First-principles data

low-density amorphous InGaZnO4 (5.24 g/cm³), O atom (bonded to 1 In, 1 Ga and 1 Zn; 2.64 Å from the defect) at interstitial H (charge -1; as a hydroxyl; nearest metals Ga at 2.4 Å, Zn at 2.8 Å, In at 2.9 Å, Ga at 3.0 Å and Ga at 3.2 Å) | r²SCAN (remark: not checked against measurements; a learned potential made the glass; it may ionize in a larger cell; metals trap two of the electrons, and in HSE06 such forms are almost never as stable as charge +1; includes a lasting rearrangement of the glass; without the cell's charged background, about 0.2 eV higher per unit of positive charge; with the core hole its sign may differ) | initial-state O 1s binding-energy shift (relative to its element's mean in the defect-free film): -0.62 eV | initial-state O 1s binding-energy shift (relative to the same atom without the defect): -0.05 eV